Computed values

SrScInCl$_6$ (space group P$\bar{3}$1c) / r2SCAN+rVV10 / mean electron effective mass 3.00 m_e
WGe2 (space group I4/mmm) / DFT-r2SCAN / interband ε2 (0.5 eV) 2.4 / interband ε2 (0.75 eV) 2.7 / interband ε2 (1 eV) 3.0 / interband ε2 (1.25 eV) 5.0 / interband ε2 (1.5 eV) 8.2 / interband ε2 (2 eV) 31
Na(ClO$_2$)F$_2$ (space group Cmcm) / DFT-r2SCAN / elastic constant (C11) 91.4 GPa / elastic constant (C12) 5.0 GPa / elastic constant (C13) 26.8 GPa / elastic constant (C22) 27.9 GPa / elastic constant (C23) 10.9 GPa / elastic constant (C33) 42.3 GPa
K$_2$YUSe$_4$ (space group P2/m) / r2SCAN+rVV10 / largest spin moment within a sphere 2.66 μB